rhombohedral SrNi4O8 [R-3m, rhombohedral]; HSE06; net spin moment 0.0 μB per atom
monoclinic CuPt2S4 [P2/m, monoclinic]; HSE06; net spin moment 0.0 μB per atom